Simulation summary

ScV2Ga4 (I4/mmm) by DFT (LDA) => density of states within about 0.2 eV of the Fermi level 0.523 states/eV per atom
Ba2Ag6In(10-10) surface (P-3m1), d_slab = 10.9 Å by BLYP => density of states within about 0.2 eV of the Fermi level 0.398 states/eV per atom
MgTaRh2(110) surface (P4/mmm), d_slab = 10.7 Å by PBEsol+SOC => density of states within about 0.2 eV of the Fermi level 0.669 states/eV per atom
Pd5Au (Cmmm), (010) surface, 11.7 Å film by DFT-HSE06 => density of states within about 0.2 eV of the Fermi level 0.930 states/eV per atom